First-principles data

La$_{2}$Lu$_{10}$Mg$_{9}$Ga$_{4}$Ge$_{5}$Ta$_{2}$O$_{48}$ (#82); HSEsol; total magnetic moment per atom 0.00 μB per atom
LiMg$_{4}$Cd$_{2}$AlTe$_{8}$ (#119); r²SCAN+rVV10; formation energy per atom -0.82 eV/atom
Y$_{2}$O$_{2}$Te (#164); r²SCAN; donor level depth E$_{C}$ − E$_{D}$ (hydrogenic model) 51.0 meV; donor Bohr radius 9.7 Å; total (electronic + ionic) dielectric constant ε$_{0}$ for screening of a point charge 14.5
Ba$_{3}$In$_{2}$Te$_{4}$ (#164); r²SCAN+rVV10; formation energy per atom -1.47 eV/atom
SrCa3P2I2 (R-3m); r²SCAN; calculated band-gap energy 1.96 eV
Ga$_{2}$(CN$_{2}$)$_{3}$ (#167); HSE; total magnetic moment per atom 0.00 μB per atom
Bi$_{4}$V$_{2}$O$_{11}$ (#14); r²SCAN; density ρ 7.53 g/cc; cohesive energy 4.81 eV/atom
Hf$_{4}$TiPo$_{2}$ (#139); r²SCAN+D4; formation energy per atom -0.29 eV/atom
CsInAs (#71); HSE; calculated band-gap energy 0.43 eV
LiAlGe$_{2}$P$_{4}$ (#82), (1 0 0) slab; r²SCAN; surface energy per unit area 0.77 J m⁻²
Ba$_{2}$Sc$_{2}$O$_{5}$ (#65), (3 1 0) slab; r²SCAN; surface energy per unit area 0.86 J m⁻²
ZnO (#216); r²SCAN; shear modulus 41 GPa; elastic modulus 113 GPa; vs experimental value: ZnO (P63mc): Young's modulus = 123 GPa; ZnO (zincite, P63mc): shear modulus = 46.3 GPa (single crystal, 298 K, constant electric field)
Cu3AuTe2 (I4132); r²SCAN+rVV10; total magnetic moment per atom 0.00 μB per atom
Ca$_{3}$CuGa$_{2}$P$_{3}$S (#160); DD-r²SCANH with spin-orbit coupling; difference between the lowest direct and fundamental band gaps (E$_{dir}$ − E$_{g}$) in DD-r2SCANH 0.58 eV
Cs$_{3}$SbSe$_{3}$ (#198), (2 2 1) slab; r²SCAN+rVV10 (remark: perhaps lowered by a distortion); surface energy per unit area 0.29 J m⁻²
V$_{47}$CrGa$_{15}$BC$_{16}$ (#6); r²SCAN; density ρ 6.47 g/cc; decomposition energy (negative if stable) 37 meV atom⁻¹; cohesive energy 5.40 eV/atom; Fermi-level density of states 0.52 per eV per atom
Zr$_{9}$Ta$_{3}$Pd$_{32}$Al$_{14}$ (#160); r²SCAN; mean atomic volume 15.9 Å³/atom
Be$_{2}$SiC$_{2}$ (#137), (0 0 1) slab; r²SCAN; surface energy per unit area 1.67 J m⁻²
Zr$_{6}$C$_{5}$ (#12); r²SCAN; total magnetic moment per atom 0.00 μB per atom
K$_{29}$Li$_{3}$Si$_{32}$ (#148), without spin polarization; r²SCAN+rVV10; formation energy per atom -0.15 eV/atom
Ba$_{2}$La$_{2}$Sb$_{3}$ (#82); r²SCAN; formation energy per atom -1.31 eV/atom
Ge$_{2}$NF (#122); r²SCAN; mean atomic volume 13.2 Å³/atom
Ag$_{3}$AuIn$_{2}$(SO$_{4}$)$_{6}$ (#2); r²SCANh; mean atomic volume 13.6 Å³/atom
Sc3As2Te (I4/mmm); r²SCAN; mean atomic volume 22.1 Å³/atom
Zn$_{4}$Fe$_{2}$Al$_{3}$Ta$_{3}$N$_{12}$ (#7); HSE; calculated smallest valence-to-conduction band separation at the same k-point 2.38 eV; bandgap calculated with spin–orbit coupling (SOC) 2.37 eV
PtCu3Be4 (Im-3m), (211) surface; r²SCAN; work function φ 4.76 eV
RbAl$_{3}$SnAs$_{4}$ (#156); r²SCAN+rVV10; density ρ 4.13 g/cc; decomposition energy (negative if stable) 34 meV atom⁻¹; cohesive energy 3.62 eV/atom
Zr4SeS (P4mm); r²SCAN; shear modulus 50 GPa; elastic modulus 128 GPa
OsSiTe (#14); r²SCANh; formation energy per atom -0.19 eV/atom
Rb$_{4}$NaVWO$_{4}$F$_{8}$ (#8); r²SCAN+rVV10; hole polaron level above the VBM 2.51 eV; self-trapping energy E$_{ST}$ of a hole 1.05 eV
La$_{3}$GeC (#62); r²SCAN; mean atomic volume 25.6 Å³/atom
TlBO$_{3}$ (#15); r²SCAN+rVV10; calculated band-gap energy 1.52 eV